First-principles data

Formula; Space group; Case; Method; r_min(P–Te), charge state q = +3 [Å]; r_min(P–Te), charge state q = -1 [Å]
Bi3SbTe6; R-3m; interstitial P, an ordered alloy; DD-RSH-CAM; 2.51; 2.43